{"compound": "ordered Fe2Sb0.5As0.5", "space_group": "#74", "method": "DFT (PBEsol)", "softest optical mode frequency at q = 0 (negative if unstable) [cm-1]": 52.89}